Q: What does DFT (LDA) give for BaMgH2O2At2 in Cm?
A: The mean electron effective mass is 0.23 m_e.